DFT results

W$_2$MoCr (P4/mmm)
functional: r2SCAN meta-GGA
wavelength of the reflectance dip: 620 nm
reflectivity at the dip wavelength: 54 %

Mg$_2$NbBO$_6$ (Pnma)
functional: r2SCAN meta-GGA
average Bader volume of Mg: 4.6 Å³
average Bader volume of Nb: 9.3 Å³
average Bader volume of B: 1.2 Å³
average Bader volume of O: 13.2 Å³

NaAuSn (Pnma)
functional: r2SCAN meta-GGA
product of resistivity and electron mean free path along the least favourable axis: 39.8 ×10⁻¹⁶ Ω m²

Hf$_3$NbAl$_2$ (P$\bar{3}$m1)
functional: r2SCAN meta-GGA
Nb-site μ$_{spin}$ magnitude (incl. SOC): 0.33 μ_B

Na$_2$In$_2$B$_2$P$_4$O$_{16}$(OH)$_2$ (P2$_1$/c)
functional: r2SCAN meta-GGA
absolute value of eQV_zz/h at the indium nucleus: 53.2 MHz
highest nuclear quadrupole resonance frequency of indium: 8.38 MHz
EFG V$_{zz}$ (H): 4.04 ×10²¹ V/m²
asymmetry parameter of the electric field gradient at H: 0.11
absolute value of eQV_zz/h at the hydrogen nucleus: 0.279 MHz
highest nuclear quadrupole resonance frequency of hydrogen: 0.217 MHz

Mo$_2$Rh$_2$Pt$_5$ (C2/m)
functional: r2SCAN meta-GGA
density of states at the Fermi energy including spin-orbit interaction: 0.86 per eV per atom

Cs$_2$SrBrCl$_3$ (Immm)
functional: HSE06 hybrid DFT
calculated minimum direct band gap: 6.11 eV
calculated band gap including spin-orbit coupling: 5.99 eV

C$_8$H$_{10}$CuNS (R3)
functional: r²SCAN+rVV10
average Bader charge of N: -1.09 e
average Bader charge of H: 0.04 e
average Bader charge of Cu: 0.46 e
average Bader charge of C: 0.07 e
average Bader charge of S: -0.35 e